Computed values

| Crystal | Symmetry | Theory | Strong-absorption onset (α = 10 μm⁻¹) [eV] | Reflectance (589 nm) [%] | 589 nm refractive index | k at 589 nm | 193 nm refractive index | k at 193 nm |
|---|---|---|---|---|---|---|---|---|
| CsRbI2O6 | Pm | r2SCAN | 3.930 | 10.90 | 1.986 | 0.000 | 1.811 | 0.705 |